Calculations on random substitution of silicon by boron in MoSi$_{2}$ (I4/mmm, No. 139) (c = 12.2/100 per lattice site, or 18% relative to Si sites only) with PBEsol yield a minimum interatomic distance r$_{min}$ for B-B pairs of 1.78 Å, a shortest B–Mo distance of 2.17 Å, a shortest B–Si distance of 2.10 Å, a minimum interatomic distance r$_{min}$ for Mo-Mo pairs of 2.91 Å, a shortest Mo–Si distance of 2.44 Å and a minimum interatomic distance r$_{min}$ for Si-Si pairs of 2.48 Å. Calculations on random substitution of nitrogen by boron in HfN (Fm$\bar{3}$m, No. 225) (c = 2.9/100 per lattice site, or 6% relative to N sites only) with PBEsol yield a minimum interatomic distance r$_{min}$ for B-B pairs of 3.20 Å, a shortest B–N distance of 3.18 Å, a shortest B–Hf distance of 2.25 Å, a minimum interatomic distance r$_{min}$ for N-N pairs of 3.11 Å, a shortest N–Hf distance of 2.23 Å and a minimum interatomic distance r$_{min}$ for Hf-Hf pairs of 3.14 Å. With PBEsol, we obtain for random substitution of silicon by boron in TiSi$_{2}$ (Fddd, No. 70) (c = 11.9/100 per lattice site, or 18% relative to Si sites only) a minimum interatomic distance r$_{min}$ for B-B pairs of 1.68 Å, a shortest B–Ti distance of 2.27 Å, a shortest B–Si distance of 1.99 Å, a minimum interatomic distance r$_{min}$ for Ti-Ti pairs of 2.84 Å, a shortest Ti–Si distance of 2.41 Å and a minimum interatomic distance r$_{min}$ for Si-Si pairs of 2.38 Å.